Calculated properties

HSE run on Au3Ag2In (space group Pmmn), (100) surface, 4.8 Å film (remark: doubtful) finished: density of states within about 0.2 eV of the Fermi level = 0.335 states/eV per atom
vdW-DF3-opt1 run on CrIr (space group P4/mmm) finished: density of states within about 0.2 eV of the Fermi level = 0.942 states/eV per atom, mean Fermi velocity = 4.242 10⁵ m/s
r²SCAN run on ScFeSi, (100) film, about 10 Å thick (on the ordered crystal's own axes) finished: density of states within about 0.2 eV of the Fermi level = 0.549 states/eV per atom, spin polarisation near the Fermi level = -35.66 %, largest spin moment on one atom = 2.704 μB
DFT-LDA run on BaCuCrAs2 (space group I-4m2) finished: density of states within about 0.2 eV of the Fermi level = 0.536 states/eV per atom, spin polarisation near the Fermi level = 71.57 %, largest spin moment on one atom = 2.509 μB
BEEF-vdW run on BaY3Ru (space group Pmma) finished: density of states within about 0.2 eV of the Fermi level = 0.936 states/eV per atom
GGA-PBEsol run on SrPtZn (space group P4/nmm), (100) surface, 6.5 Å film finished: density of states within about 0.2 eV of the Fermi level = 0.303 states/eV per atom
MGGAC run on (110)-oriented RuNi4 surface (space group I4/m), thickness t = 11.9 Å finished: density of states within about 0.2 eV of the Fermi level = 1.520 states/eV per atom
vdW-DF-cx run on (10-10)-oriented LaRuIn surface (space group P-62m), thickness t = 12.9 Å finished: density of states within about 0.2 eV of the Fermi level = 0.575 states/eV per atom
r2SCAN+rVV10 run on Sr4Mg3Zn2 (space group C2/m), (110) surface, 8.5 Å film finished: density of states within about 0.2 eV of the Fermi level = 0.907 states/eV per atom
GGA-PBEsol run on (101)-oriented Ti4GeSi surface (space group P4/mcc), thickness t = 3.9 Å finished: density of states within about 0.2 eV of the Fermi level = 1.499 states/eV per atom
vdW-DF3-opt2 run on LaRhPdGa2 (space group P4/nmm) finished: density of states within about 0.2 eV of the Fermi level = 0.549 states/eV per atom
r²SCAN run on (110)-oriented AgSn surface (space group I4/m), thickness t = 22.5 Å finished: density of states within about 0.2 eV of the Fermi level = 0.332 states/eV per atom
vdW-DF-cx run on (100)-oriented Mg2Ga2Al3 surface (space group C2/m), thickness t = 4.7 Å finished: density of states within about 0.2 eV of the Fermi level = 0.395 states/eV per atom
GGA-PBEsol run on Ag9Cu (space group P4/m), (101) surface, 6.8 Å film (remark: doubtful: the k-mesh, or the interpolation on it, may be too coarse) finished: density of states within about 0.2 eV of the Fermi level = 0.261 states/eV per atom
GGA-PBEsol run on NiF3, thin (11-20)-oriented layer, thickness ≈ 10 Å, Br substituted for the outermost F finished: density of states within about 0.2 eV of the Fermi level = 0.236 states/eV per atom, spin polarisation near the Fermi level = 2.94 %, largest spin moment on one atom = 1.635 μB
GGA-PBEsol run on (110)-oriented La4YGa5 surface (space group P4/mmm), thickness t = 5.2 Å (remark: doubtful) finished: density of states within about 0.2 eV of the Fermi level = 0.687 states/eV per atom
r²SCAN run on Hf6CuZn5 (space group Immm), (001) surface, 6.9 Å film finished: density of states within about 0.2 eV of the Fermi level = 0.956 states/eV per atom
r²SCAN run on (100)-oriented CaPt2Ga2 surface (space group I4/mmm), thickness t = 8.2 Å finished: density of states within about 0.2 eV of the Fermi level = 0.401 states/eV per atom
HSE run on (110)-oriented Hf3ZrPd2 surface (space group P4mm), thickness t = 9.3 Å finished: density of states within about 0.2 eV of the Fermi level = 0.441 states/eV per atom
GGA-PBEsol run on (110)-oriented Y5CuGa4 surface (space group P4/mmm), thickness t = 7.4 Å finished: density of states within about 0.2 eV of the Fermi level = 0.985 states/eV per atom
r²SCAN run on CuGeP2 (space group I-42d) finished: density of states within about 0.2 eV of the Fermi level = 0.490 states/eV per atom
HSE run on (010)-oriented LaPdAuSn2 surface (space group P21/m), thickness t = 4.6 Å finished: density of states within about 0.2 eV of the Fermi level = 0.608 states/eV per atom
GGA-PBEsol run on (11-20)-oriented Ag3Cu surface (space group R-3m), thickness t = 5.6 Å finished: density of states within about 0.2 eV of the Fermi level = 0.360 states/eV per atom
r²SCAN run on (100)-oriented Y4Al2O surface (space group I4/mmm), thickness t = 4.5 Å finished: density of states within about 0.2 eV of the Fermi level = 0.736 states/eV per atom
GGA-PBEsol run on (110)-oriented RuPtZnAl surface (space group F-43m), thickness t = 4.2 Å finished: density of states within about 0.2 eV of the Fermi level = 0.995 states/eV per atom
SOGGA run on CeHg (space group Pm-3m) finished: density of states within about 0.2 eV of the Fermi level = 4.865 states/eV per atom, mean Fermi velocity = 0.953 10⁵ m/s, spin polarisation near the Fermi level = 79.29 %, largest spin moment on one atom = 0.934 μB
r2SCAN+rVV10 run on (11-20)-oriented Zr2TiNbN4 surface (space group P-6m2), thickness t = 7.6 Å finished: density of states within about 0.2 eV of the Fermi level = 0.460 states/eV per atom
r²SCAN run on (311)-oriented Cu3Au-type VPt3 surface, thickness t = 3.5 Å finished: density of states within about 0.2 eV of the Fermi level = 0.953 states/eV per atom, spin polarisation near the Fermi level = 45.56 %, largest spin moment on one atom = 2.070 μB
HSE run on (110)-oriented TiCu8 surface (space group I4/mmm), thickness t = 10.9 Å finished: density of states within about 0.2 eV of the Fermi level = 0.505 states/eV per atom
HSE run on (10-10)-oriented SrPt2CuSi2 surface (space group P-3m1), thickness t = 3.6 Å finished: density of states within about 0.2 eV of the Fermi level = 0.457 states/eV per atom
r²SCAN run on CaYS2 (space group P4/mmm), (110) surface, 5.5 Å film finished: density of states within about 0.2 eV of the Fermi level = 0.331 states/eV per atom
HSE run on Sr2GaSbP (space group P21/m), (100) surface, 20.9 Å film finished: density of states within about 0.2 eV of the Fermi level = 0.349 states/eV per atom